First-principles data

Compound & Space group & Case & Functional & Result \\
\hline
FeSbO$_4$ & No. 65 & +2.4% [010] uniaxial strain & MACE-MPA-0 (machine-learned potential) & frequency of the highest optical mode at Γ in the computed cell 639.4 cm-1; strain energy 3.985 meV/atom; axial stress under uniaxial loading (tensile positive) 4.473 GPa \\
SrCaSn2O6 & Pmma & Pmma order with 67% unlike pairs & rigid-ion Morse (force field) & frequency of the highest optical mode at Γ in the computed cell 852.0 cm-1; energy relative to the Imm2 ordering 2.566 meV/atom \\